Task: estimate the r2SCAN+U+rVV10 result for cesium molybdenum bromide (CsMoBr6) (C2/c).
Answer: magnetization 0.046 T

Q: What does r2SCAN+rVV10 give for C1 La4 N1 (P2/m)?
A: The magnetization is 0.032 T and the spin polarization ratio at the Fermi level is -15 %.